{"formula": "Zr6Ti4ZnAg", "sg": "I4/mmm", "xc": "PET-MAD-S 1.6 (machine-learned potential)", "lowest zone-center optical phonon frequency (negative if imaginary) [cm-1]": 78.00}
{"formula": "Ta2VMo2", "sg": "R-3m", "xc": "hybrid DFT (HSE06)", "lowest zone-center optical phonon frequency (negative if imaginary) [cm-1]": 152.1}
{"formula": "Ga3AsSb2", "sg": "Cmc2_1", "xc": "DFT (PBEsol)", "lowest zone-center optical phonon frequency (negative if imaginary) [cm-1]": 39.64, "directionally averaged lattice thermal conductivity κL at 300 K [W m⁻¹ K⁻¹]": 14.93, "average lattice thermal conductivity of the isotopically pure crystal at 300 K [W m⁻¹ K⁻¹]": 15.13}
{"formula": "Rb2PdF5", "sg": "P4/mmm", "case": "+2.4% (100) biaxial strain", "xc": "SevenNet-l3i5 (machine-learned potential)", "lowest zone-center optical phonon frequency (negative if imaginary) [cm-1]": 30.30}
{"formula": "Ga2Al2BAs5", "sg": "R3m", "xc": "DFT (PBEsol)", "lowest zone-center optical phonon frequency (negative if imaginary) [cm-1]": 43.90, "directionally averaged lattice thermal conductivity κL at 300 K [W m⁻¹ K⁻¹]": 15.78, "lattice thermal conductivity perpendicular to the c axis at 300 K [W m⁻¹ K⁻¹]": 17.67, "average lattice thermal conductivity of the isotopically pure crystal at 300 K [W m⁻¹ K⁻¹]": 15.95}
{"formula": "YInS3", "sg": "Cmc2_1", "xc": "HSE06+D3(BJ)", "lowest zone-center optical phonon frequency (negative if imaginary) [cm-1]": 40.99}
{"formula": "hafnium germanate", "sg": "Cmmm", "case": "+3% (001) biaxial strain", "xc": "DFT (r2SCAN)", "lowest zone-center optical phonon frequency (negative if imaginary) [cm-1]": 151.1}
{"formula": "BaTaNbO6", "sg": "Cm", "xc": "MACE-MPA-0 (machine-learned potential)", "lowest zone-center optical phonon frequency (negative if imaginary) [cm-1]": 76.38}
{"formula": "In3BSb4", "sg": "I-42m", "xc": "DFT (r2SCAN)", "lowest zone-center optical phonon frequency (negative if imaginary) [cm-1]": 47.51}
{"formula": "K2Mg2PAs", "sg": "P4mm", "xc": "PET-MAD-S 1.6 (machine-learned potential)", "lowest zone-center optical phonon frequency (negative if imaginary) [cm-1]": 101.2, "directionally averaged lattice thermal conductivity κL at 300 K [W m⁻¹ K⁻¹]": 4.031, "lattice thermal conductivity perpendicular to the c axis at 300 K [W m⁻¹ K⁻¹]": 5.143, "c-axis lattice thermal conductivity at 300 K [W m⁻¹ K⁻¹]": 1.806, "average lattice thermal conductivity of the isotopically pure crystal at 300 K [W m⁻¹ K⁻¹]": 4.089}
{"formula": "Al2PAsO8", "sg": "Cmmm", "xc": "DFT (PBEsol)", "lowest zone-center optical phonon frequency (negative if imaginary) [cm-1]": 176.7, "average high-frequency dielectric constant": 3.824, "directionally averaged long-wavelength refractive index": 1.956}
{"formula": "CaAuAs", "sg": "P-6m2", "case": "uniaxially strained by +4.5% along [1-100]", "xc": "DFT (PBEsol)", "lowest zone-center optical phonon frequency (negative if imaginary) [cm-1]": 29.66}